{"formula": "LiTiIrSn intermetallic", "sg": "F-43m, cubic", "xc": "DFT-LDA", "volume [Å3/atom]": 14.9}